Task: estimate the r2SCAN+rVV10 result for a surface Ir atom (bonded to 9 Ir, and to N and Ta of the adsorbate; 0.2 Å above the adsorbate-free surface's top heavy atom) beside intact adsorbed Ta(NMe2)5 on bare Ir(111) (coverage 0.98 per nm²) (remark: partly dissociated, with a bond stretched by over 18%).
Answer: smallest bonded Ir–Ir distance 2.70 angstrom, longest Ir–Ir bond length 2.84 angstrom, surface–adsorbate Ir–N bond length 2.14 angstrom and surface–adsorbate Ir–Ta bond length 2.86 angstrom